DFT (r2SCAN) predicts that K2Li3Sb in P3m1 has a density ρ of 1.71 g/cm3, a cohesive energy Ec of 1.93 eV per atom and a N(EF) of 0.20 per eV per atom.
hybrid DFT (HSE06) predicts that CaBr2 in R-3m has a computed E_gap of 5.71 eV.
r2SCAN, Reuss's bound at 300 K gives Tm2Ir5B4 in Fmmm a Reuss bulk modulus KR at room temperature (r2SCAN) of 227.1 GPa.
linear response in PBEsol predicts that LaCuSn3 in I4mm has an electron-phonon coupling constant λ of 0.91.
r2SCAN+rVV10 predicts that Mg7TaO5N3 in P4mm has an average volume per atom of 9.7 A^3/atom.
hybrid DFT (HSE06) predicts that Pb2SnF6 in Pmc21 has a computed E_gap of 4.67 eV.
r2SCAN+rVV10 predicts that CsTlBi2S4 in R-3m (remark: without LO-TO splitting) has a highest-frequency Γ mode without LO–TO splitting of 262 cm-1.
DFT (r2SCAN) gives antiperovskite Mg3AsN an electronic part of the relative permittivity (εel) of 8.57.
hybrid DFT (HSE06) gives CsYTe2 in R-3m a computed E_gap of 1.93 eV.
hybrid DFT (HSE06) predicts that potassium cyanate (KOCN) in Ima2 has a computed E_gap of 6.36 eV.
DFT (r2SCAN) predicts that LiMg2Ir in Fm-3m has a hyperbolic window width ΔE of 0.00 eV, a chroma C* of 4, a L* of 84, a colour coordinate a* of 1, a CIE b* of 4 and a lowest of the three principal plasma energies of 5.73 eV.
r2SCAN+rVV10 predicts that NdYSbTe3 in Pm (remark: 4f moments left out) has a magnetic moment per atom of 0.00 Bohr magnetons per atom.
DFT (r2SCAN) predicts that Zr3TiPb2C2 in P3m1 has a minimum over directions of the r2SCAN phonon-limited resistivity ρ at room temperature of 15.47 μΩ·cm.
hybrid DFT (HSE06) predicts that LiSb2O3I in P321 has a computed E_gap of 3.28 eV.
DFT (r2SCAN) predicts that Cr2AlB2 MAB phase has a density ρ of 5.40 g/cm3, a ΔE vs. competing phases of -12 meV/atom, a cohesive energy Ec of 4.98 eV per atom and a N(EF) of 0.56 per eV per atom.
linear response in r2SCAN gives ZrTc2 in Fd-3m an e-ph coupling parameter λ from the r²SCAN meta-GGA of 1.77.
DFT (r2SCAN) gives BiTh2O2 in I4/mmm a density ρ of 11.06 g/cm3, a cohesive energy Ec of 6.80 eV per atom and a N(EF) of 0.022 per eV per atom.
DFT (PBEsol) gives LiMgIr in P63/mmc a magnetic moment per atom of 0.00 Bohr magnetons per atom.
r2SCAN, of the electrons alone, at long wavelengths predicts that scheelite hafnium germanate has a refr. index of 2.083 and a birefringence magnitude of 0.059.
DFT (PBEsol) gives titanium monoselenide (TiSe) in P63/mmc (wavelength: 633, thickness: 200) a chroma C* of 3, a solar absorptivity of a planar surface of 43 %, a luminous transmittance in daylight (200 nm film) of 0.0 %, a hyperbolic window width ΔE of 0.00 eV and a polarization contrast in reflectance at 633 nm of 5 points.
DFT (r2SCAN) gives NaPt in P63/mmc a density ρ of 7.54 g/cm3, a ΔE vs. competing phases of 325 meV/atom, a cohesive energy Ec of 3.38 eV per atom and a N(EF) of 0.42 per eV per atom.
DFT (r2SCAN) gives LuZrTcBe in P4mm a formation energy per atom of -0.17 eV per atom.
DFT (r2SCAN) gives Rb2UO2Cl4 in C2/m a density ρ of 4.00 g/cm3, a ΔE vs. competing phases of -72 meV/atom and a cohesive energy Ec of 4.50 eV per atom.
r2SCAN+rVV10 gives Cs2Pt3Te4 in Fmmm an average volume per atom of 33.0 A^3/atom.